First-principles data

Task: estimate the SG4 result for Ga2SeSTe (space group Cc).
Answer: incompressibility 25 GPa

Task: estimate the SevenNet-l3i5 (machine-learned potential) result for InRhZnZr (space group F-43m).
Answer: incompressibility 127 GPa

Q: What does PET-OMat-S (machine-learned potential) give for Ni₂Ru₂W (space group C2/m)?
A: The incompressibility is 256 GPa.

Q: What does GGA-PBEsol give for Br₂Cl₂MnNa₂ (space group Pmm2)?
A: The incompressibility is 18 GPa.

Q: What does MACE-MPA-0 (machine-learned potential) give for In₂NbRh₃ (space group P4/mmm)?
A: The incompressibility is 152 GPa.

Task: estimate the GGA-PBEsol result for BaFe₂O₉SnSr₂ (space group P-3m1).
Answer: incompressibility 149 GPa

Task: estimate the PET-OMAD-S (machine-learned potential) result for AgAu₃Pd₄Pt (space group Imm2).
Answer: incompressibility 181 GPa

Task: estimate the GGA-PBEsol result for Ga2BN2P (space group Imm2).
Answer: incompressibility 175 GPa